DFT results

Crystal	Symmetry	Method	Misfit strain for the best simple symmetry-preserving match to GaAs(001) [%]
tetragonal FeCoB	#141	r2SCAN meta-GGA	3.1
Co20Al3B6	Fm-3m	r2SCAN meta-GGA	9.0